First-principles data

ωB97M-V/C-PCM//B3LYP-D4 gives the aqueous cleavage of the Si-B bond of SiF3-BH3⁻ (a cluster model of boron-doped silicon) by water (associative route in pure H₂O, 3 explicit waters in addition to the reactants) (remark: this method missed its lab check; the change with temperature is unreliable) a log10 of the Eyring rate constant per bond (s⁻¹) in pure water at 80 °C of -9.8 and a log10 of the Eyring rate constant per bond (s⁻¹) in pure water at 160 °C of -7.2.

PBE0-D3(BJ)/SMD//B3LYP-D4 predicts that the wet-etch step in which aqueous NH₂O⁻ breaks the SiH₂-Si bond on a Si(100)-like edge of the H-capped Si10 cage (3 added explicit waters, c(etchant) = 1 mol/L, along the associative path) (remark: this method missed its lab check; the change with temperature is unreliable) has a base-10 logarithm of the per-bond Eyring rate in s⁻¹ at 80 °C and an etchant concentration of 1 mol L⁻¹ of 2.5.

DLPNO-CCSD(T)/CBS//B3LYP-D4 plus ωB97M-V/SMD solvation predicts that the aqueous cleavage of the B-O bond of B(OH)2-OSi(OH)3 (a cluster model of borosilicate glass) by H3PO4 (no further explicit waters, etchant at 1 mol/L, associative path) (remark: this method missed its lab check; the change with temperature is unreliable) has a base-10 logarithm of the per-bond Eyring rate in s⁻¹ at 80 °C and an etchant concentration of 1 mol L⁻¹ of 2.8 and a base-10 logarithm of the per-bond Eyring rate in s⁻¹ at 160 °C and an etchant concentration of 1 mol L⁻¹ of 3.0.

PBE0-D3(BJ)/SMD//B3LYP-D4 predicts that the hydrolysis of the Si–O bond of Si(CH₃)(OH)₂-OSiH₃ (a low-k organosilicate cluster model) in aqueous solution (associative route in pure H₂O, 2 explicit waters in addition to the reactants) (remark: this method missed its lab check; the change with temperature is unreliable) has a log10 of the Eyring rate constant per bond (s⁻¹) in pure water at 80 °C of -5.0 and a log10 of the Eyring rate constant per bond (s⁻¹) in pure water at 160 °C of -3.6.

LC-ωPBE-D3(BJ)/SMD//B3LYP-D4 gives the aqueous cleavage of the Si-N bond of Si(OH)2F-NHSiH3 (a cluster model of silicon nitride) by water (helped by NH3) (3 further explicit waters, etchant at 1 mol/L, associative path) (remark: this method missed its lab check; the change with temperature is unreliable; ωB97M-V's Si-N barriers are far below those from measured etch rates) a base-10 logarithm of the per-bond Eyring rate in s⁻¹ at 80 °C and an etchant concentration of 1 mol L⁻¹ of 5.2.

PBE0-D3(BJ)/SMD//B3LYP-D4 gives the aqueous-phase reaction in which the ClO⁻ anion oxidizes the Si-H bond of a Si(SiH₃)(OH)₂-H cluster used to model silicon (stepwise oxidative pathway, 1 M etchant, 3 added explicit waters) (remark: this method missed its lab check; the change with temperature is unreliable; only the oxidant's O transfer was searched, and its Cl transfer may be much faster) a base-10 logarithm of the per-bond Eyring rate in s⁻¹ at 80 °C and an etchant concentration of 1 mol L⁻¹ of 3.2.

PBE0-D3(BJ)/SMD//B3LYP-D4 gives the aqueous oxidation of the Si-Ge bond of SiH2(GeH3)-GeH3 (a cluster model of SiGe) by HO2⁻ (4 further explicit waters, etchant at 1 mol/L, multistep oxidation) (remark: this method missed its lab check; the change with temperature is unreliable; ωB97M-V's barriers for Ge and SiGe are far above those from measured etch rates) a base-10 logarithm of the per-bond Eyring rate in s⁻¹ at 80 °C and an etchant concentration of 1 mol L⁻¹ of 5.1.

ωB97M-V/C-PCM//B3LYP-D4 gives the aqueous cleavage of the Si-N bond of SiF3-NHSiH3 (a cluster model of silicon nitride) by water (1 further explicit water, in pure water, associative path) (remark: this method missed its lab check; the change with temperature is unreliable; ωB97M-V's Si-N barriers are far below those from measured etch rates) a log10 of the Eyring rate constant per bond (s⁻¹) in pure water at 80 °C of 1.5 and a log10 of the Eyring rate constant per bond (s⁻¹) in pure water at 160 °C of 2.0.

r2SCAN-D4/SMD//B3LYP-D4 predicts that the aqueous-phase hydrolysis of the Si-C linkage by H₃O⁺ in the Si(OH)₃-CH₃ cluster representing a low-κ organosilicate dielectric (explicit solvation by 6 extra waters, 1 molar etchant, dissociative channel) (remark: this method missed its lab check; the change with temperature is unreliable; probably too high, as the hydronium must stay beside the bond) has a base-10 logarithm of the per-bond Eyring rate in s⁻¹ at 80 °C and an etchant concentration of 1 mol L⁻¹ of -11.7 and a base-10 logarithm of the per-bond Eyring rate in s⁻¹ at 160 °C and an etchant concentration of 1 mol L⁻¹ of -8.9.

PBE0-D3(BJ)/SMD//B3LYP-D4 gives the aqueous cleavage of the Si-H bond of Si-H on the dimer of a nine-atom cage cut from Si(100) and capped with H (a cluster model of silicon) by acid hydrolysis with H3O⁺ (direct mechanism with no adduct intermediate, 3 additional explicit waters, etchant concentration 1 mol/L) (remark: this method missed its lab check; the change with temperature is unreliable; probably too high, as the hydronium must stay beside the bond) a base-10 logarithm of the per-bond Eyring rate in s⁻¹ at 80 °C and an etchant concentration of 1 mol L⁻¹ of -12.9 and a base-10 logarithm of the per-bond Eyring rate in s⁻¹ at 160 °C and an etchant concentration of 1 mol L⁻¹ of -9.9.

PBE0-D3(BJ)/SMD//B3LYP-D4 gives the solution-phase oxidation by HO₂⁻ of the Si–Ge linkage in Si(GeH₃)(OH)₂–GeH₃ (a cluster mimicking SiGe, with water as solvent) (1 extra explicit H2O, 1 M etchant, multistep oxidation) (remark: this method missed its lab check; the change with temperature is unreliable; with so few waters the barrier may be far off; ωB97M-V's barriers for Ge and SiGe are far above those from measured etch rates) a base-10 logarithm of the per-bond Eyring rate in s⁻¹ at 80 °C and an etchant concentration of 1 mol L⁻¹ of 7.5.

PBE0-D3(BJ)/SMD//B3LYP-D4 gives the aqueous cleavage of the Si-O bond of Si(OH)3-OGe(OH)3 (a cluster model of SiGe's oxide) by HO2⁻ (keeping its O-O bond) (3 further explicit waters, etchant at 1 mol/L, associative path) (remark: this method missed its lab check; the change with temperature is unreliable) a base-10 logarithm of the per-bond Eyring rate in s⁻¹ at 80 °C and an etchant concentration of 1 mol L⁻¹ of 4.0.

ωB97M-V/C-PCM//B3LYP-D4 predicts that hydrolytic cleavage of the titanium–oxygen bond of the TiO₂ model compound Ti(OH)₃-OTi(OH)₃ by H₃O⁺ in aqueous acid (3 extra explicit H2O, [etchant] = 1 M, hydrolysis pathway) (remark: this method missed its lab check; the change with temperature is unreliable; the metal has fewer neighbors than in many solids, so may react far more easily than its film; the metal may hold too few waters; ωB97M-V's barriers on metals are below measured ones; forms with a further bridge, which can be much lower, were left out) has a base-10 logarithm of the per-bond Eyring rate in s⁻¹ at 80 °C and an etchant concentration of 1 mol L⁻¹ of 5.6 and a base-10 logarithm of the per-bond Eyring rate in s⁻¹ at 160 °C and an etchant concentration of 1 mol L⁻¹ of 6.9.

LC-ωPBE-D3(BJ)/SMD//B3LYP-D4 predicts that the aqueous cleavage of the Si-O bond of Si(OH)3-OAs(OH)2 (a cluster model of arsenic-doped oxide) by H3PO4 with H3O⁺ (3 additional explicit water molecules, 1 M preassociated etchant, associative pathway) (remark: this method missed its lab check; the change with temperature is unreliable) has a log10 of the Eyring rate constant per bond (s⁻¹) at 80 °C and 1 M preassociated etchant of 3.1 and a log10 of the Eyring rate constant per bond (s⁻¹) at 160 °C and 1 M preassociated etchant of 2.9.

PBE0-D3(BJ)/SMD//B3LYP-D4 predicts that the reaction of aqueous HF plus H₃O⁺ that breaks the Nb–N bond in a NbO(OH)₂-NHNbO(OH)₂ cluster representing the oxidized surface of niobium nitride (1 M pre-complexed etchant, +3 explicit H2O, new metal-ligand bond forms first) (remark: this method missed its lab check; the change with temperature is unreliable; the metal has fewer neighbors than in many solids, so may react far more easily than its film; the metal may hold too few waters; ωB97M-V's barriers on metals are below measured ones; forms with a further bridge, which can be much lower, were left out) has a log10 of the Eyring rate constant per bond (s⁻¹) at 80 °C and 1 M preassociated etchant of 8.6.

r2SCAN-D4/SMD//B3LYP-D4 gives the aqueous cleavage of the Ga-O bond of Ga(OH)2(H2O)-OIn(OH)2(H2O) (a cluster model of an oxide of In, Ga, Zn or Sn, such as IGZO or ITO) by oxalic acid (3 additional explicit waters, etchant concentration 1 mol/L, via initial coordination of the entering group to the metal) (remark: this method missed its lab check; the change with temperature is unreliable; the metal has fewer neighbors than in many solids, so may react far more easily than its film; the metal may hold too few waters; ωB97M-V's barriers on metals are below measured ones; forms with a further bridge, which can be much lower, were left out) a base-10 logarithm of the per-bond Eyring rate in s⁻¹ at 80 °C and an etchant concentration of 1 mol L⁻¹ of 5.2.

ωB97M-V/C-PCM//B3LYP-D4 predicts that the aqueous cleavage of the Sn-O bond of Sn(OH)3-OSn(OH)3 (a cluster model of SnO2) by OH⁻ (4 further explicit waters, etchant at 1 mol/L, hydrolysis) (remark: this method missed its lab check; the metal has fewer neighbors than in many solids, so may react far more easily than its film; the metal may hold too few waters; ωB97M-V's barriers on metals are below measured ones; forms with a further bridge, which can be much lower, were left out) has a base-10 logarithm of the per-bond Eyring rate in s⁻¹ at 25 °C and an etchant concentration of 1 mol L⁻¹ of 4.1.

ωB97M-V/C-PCM//B3LYP-D4 predicts that the cleavage of the Si-N bond in Si(NH₂)F₂-N(SiH₃)₂ (a Si3N4 model cluster) by aqueous F⁻ (3 added explicit waters, c(etchant) = 1 mol/L, along the associative path) (remark: this method missed its lab check; the change with temperature is unreliable; probably overstates the barrier, as another protonated group would leave first; ωB97M-V's Si-N barriers are far below those from measured etch rates) has a base-10 logarithm of the per-bond Eyring rate in s⁻¹ at 80 °C and an etchant concentration of 1 mol L⁻¹ of 1.8.

LC-ωPBE-D3(BJ)/SMD//B3LYP-D4 predicts that the solution-phase oxidation by HO₂⁻ of the Ge–Si linkage in Ge(SiH₃)(OH)F–SiH₃ (a cluster mimicking SiGe, with water as solvent) (stepwise oxidative pathway, 1 M etchant, 3 added explicit waters) (remark: this method missed its lab check; the change with temperature is unreliable; ωB97M-V's barriers for Ge and SiGe are far above those from measured etch rates) has a base-10 logarithm of the per-bond Eyring rate in s⁻¹ at 80 °C and an etchant concentration of 1 mol L⁻¹ of 4.2.

LC-ωPBE-D3(BJ)/SMD//B3LYP-D4 predicts that Mo-O bond breaking by OH⁻(aq) in MoO₃ modeled as a MoO₂(OH)-OMoO₂OH cluster (6 extra explicit H2O, [etchant] = 1 M, hydrolysis pathway) (remark: this method missed its lab check; the change with temperature is unreliable; the metal has fewer neighbors than in many solids, so may react far more easily than its film; the metal may hold too few waters; ωB97M-V's barriers on metals are below measured ones; forms with a further bridge, which can be much lower, were left out) has a base-10 logarithm of the per-bond Eyring rate in s⁻¹ at 80 °C and an etchant concentration of 1 mol L⁻¹ of 7.3.

r2SCAN-D4/SMD//B3LYP-D4 predicts that In-O bond breaking in In(OH)₂(H₂O)-OGa(OH)₂(H₂O) by aqueous H₃PO₄, as a cluster model of an oxide of In, Ga, Zn or Sn (IGZO, ITO and the like) (3 additional explicit waters, etchant concentration 1 mol/L, via initial coordination of the entering group to the metal) (remark: this method missed its lab check; the change with temperature is unreliable; the metal has fewer neighbors than in many solids, so may react far more easily than its film; the metal may hold too few waters; ωB97M-V's barriers on metals are below measured ones; forms with a further bridge, which can be much lower, were left out) has a base-10 logarithm of the per-bond Eyring rate in s⁻¹ at 80 °C and an etchant concentration of 1 mol L⁻¹ of 7.0.

r2SCAN-D4/SMD//B3LYP-D4 gives the 2HF-mediated cleavage of the Si–N bond in the SiO_xN_y cluster Si(OSiH₃)₃–NHSiH₃ in aqueous solution (3 additional explicit water molecules, 1 M preassociated etchant, associative pathway) (remark: this method missed its lab check; the change with temperature is unreliable; ωB97M-V's Si-N barriers are far below those from measured etch rates) a log10 of the Eyring rate constant per bond (s⁻¹) at 80 °C and 1 M preassociated etchant of 4.1.

r2SCAN-D4/SMD//B3LYP-D4 predicts that the aqueous cleavage of the Si-O bond of Si(C(CH3)3)(OH)2-OSiH3 (a cluster model of a low-k film or a silane's monolayer) by acid hydrolysis with H3O⁺ (3 further explicit waters, etchant at 1 mol/L, associative path) (remark: this method missed its lab check; the change with temperature is unreliable; probably too high, as the hydronium must stay beside the bond) has a base-10 logarithm of the per-bond Eyring rate in s⁻¹ at 80 °C and an etchant concentration of 1 mol L⁻¹ of -3.9 and a base-10 logarithm of the per-bond Eyring rate in s⁻¹ at 160 °C and an etchant concentration of 1 mol L⁻¹ of -2.8.

r2SCAN-D4/SMD//B3LYP-D4 gives the aqueous-phase scission of the Si-O linkage by HF in the Si(CH₃)(OH)₂-OSiH₃ cluster representing a low-κ SiCOH dielectric (1 explicit waters beyond the reactants, c(etchant) = 1 mol/L, associative) (remark: this method missed its lab check; the change with temperature is unreliable) a base-10 logarithm of the per-bond Eyring rate in s⁻¹ at 80 °C and an etchant concentration of 1 mol L⁻¹ of 0.0.